crystal	space group	case	method	result
Ge2SeTe	-	sheet, +3% biaxial strain in its plane	HSE06@PBE	computed band gap 1.2 eV
cubic Pb2SrIrO6	#225	at 6 GPa	DFT-LDA	density of states within about 0.2 eV of the Fermi level 0.522 states/eV per atom
Ti8Si5Ge3	Pm	-	MACE-MPA-0 (machine-learned potential)	volume 15 Å³/atom
HfTiN2	P4/mmm	-	r²SCAN+rVV10	formation energy -2.0 eV/atom
tetragonal PbZn4Se5	#139	-	DFT (PBEsol)	volume 21 Å³/atom
tetragonal NbMnN	#109	+2% biaxial strain in the (001) plane	DFT (PBEsol)	net magnetic moment 0.0 μB/atom
trigonal ordered Mg0.5Cd0.5S0.5Se0.5	#156	+1.2% biaxial strain in the (10-10) plane	DFT (PBE)	energy relative to the unstrained cell 1.541 meV/atom; mean in-plane stress, positive in tension 0.865 GPa
trigonal Al5BN6	#156	at 10 GPa	DFT (PBEsol)	volume 9 Å³/atom
PtPd5Si3	Amm2	+2.25% uniaxial strain along [001]	DFT (PBE)	longest distance from Pt to its first shell of neighbours 2.490 Å; mean transverse strain -0.904 %
TiBiO3	Pm-3m	-	PW91	net magnetic moment 0.0 μB/atom
orthorhombic ZnSiN2	-	+2.4% biaxial strain in the (010) plane	HSE06@PBE	computed band gap 4.6 eV
tetragonal ordered Mg0.25Zn0.75O	#121	-1.5% biaxial strain in the (001) plane	DFT (PBEsol)	energy relative to the unstrained cell 1.978 meV/atom; mean in-plane stress, positive in tension -1.534 GPa